GaN, $\mathrm{V_{Ga}}$-$\mathrm{B_{Ga}}$ associate, charge -1, spin 1, about C1 symmetry, nucleus: Ga with 4 N at 1.93 to 1.99 Å, 1.99 Å from the atom with the most spin | HSE (remark: the isotropic part lacks core polarization) | smallest-magnitude principal value of the ⁶⁹Ga hyperfine tensor: -47.5 MHz | intermediate-magnitude principal value of the ⁶⁹Ga hyperfine tensor: -48.6 MHz | ⁶⁹Ga A-tensor eigenvalue of largest magnitude: -50.7 MHz
beta-Ga$_{2}$O$_{3}$ (#12), point defect $\mathrm{Zn_{Ga}}$, charge +1, spin 1, on the Ga site with 4 O at a mean 1.84 Å, about Cs symmetry, nucleus: Ga with 6 O at 1.93 to 2.09 Å, 3.36 Å from the atom with the most spin, mean of 2 alike | HSE (remark: the isotropic part lacks core polarization) | smallest-magnitude principal value of the ⁶⁹Ga hyperfine tensor: -8.86 MHz | intermediate-magnitude principal value of the ⁶⁹Ga hyperfine tensor: -9.32 MHz | ⁶⁹Ga A-tensor eigenvalue of largest magnitude: -9.61 MHz
ZnGaInO$_{4}$ (#10), $\mathrm{F_{i}}$-$\mathrm{Mg_{Zn}}$ associate, Ga and Zn ordered in rows, charge 0, spin 1/2, about C1 symmetry, nucleus: Ga with 5 O at 1.88 to 2.12 Å, 3.55 Å from the atom with the most spin | HSE (remark: a lower, rearranged state exists; the isotropic part lacks core polarization) | smallest-magnitude principal value of the ⁶⁹Ga hyperfine tensor: -29.8 MHz | intermediate-magnitude principal value of the ⁶⁹Ga hyperfine tensor: -37.5 MHz | ⁶⁹Ga A-tensor eigenvalue of largest magnitude: -38.7 MHz